With LAK on r²SCAN geometries, we obtain for a Zn atom (bonded to 4 O; 3.98 Å from the defect) at interstitial H (charge -1; as H on metal; nearest metals Zn at 1.6 Å, Zn at 1.7 Å, Ga at 2.8 Å, Ga at 3.3 Å and Zn at 3.4 Å) in a-GaZnO (Ga:Zn = 1:1) (remark: such values missed their lab check; a learned potential made the glass; usually not the lowest form at this charge; includes a lasting rearrangement of the glass) a quadrupole coupling C_Q of ⁶⁷Zn of 15.0 MHz. Calculations on trigonal La2O3 (lanthanum oxide) [P-3m1] (A-type structure, [2-1-10] uniaxial tension, remaining stress components relaxed to zero) with PBEsol (remark: not checked against measurements; in r2SCAN an instability sets in before the peak) yield an engineering tensile strain at the peak stress of 25 %. Calculations on an isolated P adatom on Re(0001) with RPBE (remark: the same calculation in r2SCAN+rVV10 missed its lab check on barriers) yield a hopping diffusion barrier in the easiest direction of 0.198 eV. With HSE06, we obtain for interstitial H near the interface of pseudomorphic Ge on Si(001) (Δz = 4.1 Å into Si from interface 1, 2 Si bonded in the +1 state, 1 Si in the -1 state) (remark: one site in one model) a net spin moment (charge state -1) of 0.00 μB, a length of the H atom's shortest bond, to Si (charge state -1) of 1.710 Å and an intrinsic atomic orbital (IAO) charge of the H atom (charge state -1) of -0.24 e. Calculations on As on Si's site next to Zr on Si's site in alpha-quartz SiO2 [P3221] (charge 0, spin 1/2, about C1 symmetry, nucleus: O with 1 Si at 1.63 Å, 1 As at 1.86 Å and 1 Zr at 2.84 Å, 1.86 Å from the atom with the most spin) with HSE06 (remark: this charge is never the stable one) yield a principal ¹⁷O hyperfine value (smallest in size) of -85.6 MHz, a principal ¹⁷O hyperfine value (middle in size) of -85.9 MHz, a principal ¹⁷O hyperfine value (largest in size) of -202 MHz and a core-polarization part of the isotropic ¹⁷O hyperfine coupling of 30.9 MHz. With r²SCAN on r²SCAN+rVV10 geometries, we obtain for substitutionally doped 2H-MoTe2 (P63/mmc, O on Te, site fraction 6.25%, N_O = 1.6×10²¹ cm⁻³) (layered bulk, periodic dopants (q = 0), undoped r2SCAN+rVV10 cell, w/o SOC) (remark: not checked against measurements) a shift of the valence band edge on doping (aligned at the host's cores) of 0.331 eV, a spectral weight kept by the valence band edge of 61 %, a share of the valence band edge on O of 12 %, a shift of the conduction band edge on doping (aligned at the host's cores) of 0.121 eV, a spectral weight kept by the conduction band edge of 69 % and a share of the conduction band edge on O of 0.8 %. Calculations on gaseous RhCp(SMe2) (name: (cyclopentadienyl)(dimethyl sulfide)rhodium) with G0W0@ωB97X-D3(BJ)//ωB97X-D3(BJ) (remark: not checked against measurements; a ground state's spin is unsure) yield a binding energy of occupied level 13 (counted from the highest, with levels of like energy grouped) of 12.1 eV, a binding energy of occupied level 14 (counted from the highest, with levels of like energy grouped) of 12.3 eV, a binding energy of occupied level 15 (counted from the highest, with levels of like energy grouped) of 12.6 eV, a binding energy of occupied level 16 (counted from the highest, with levels of like energy grouped) of 13.1 eV, a binding energy of occupied level 17 (counted from the highest, with levels of like energy grouped) of 13.2 eV and a binding energy of occupied level 18 (counted from the highest, with levels of like energy grouped) of 13.3 eV. Calculations on the reaction O-H* + InEt3 → O-InEt2* + C2H6 (first ligand exchange) on a-InGaZnO4 slab with a surface OH concentration of 6.9 per nm² (cell area 1.16 nm²) with r²SCAN+rVV10 (remark: this method missed its lab check on barriers; one patch of a glass that a learned potential made) yield an activation barrier (from the adsorbed state) of 0.40 eV, a transition-state energy (relative to the separated reactants) of -1.17 eV, a reverse barrier (from the adsorbed products) of 1.60 eV and an overall barrier (largest rise from any state to a later one, desorption included) of 0.40 eV.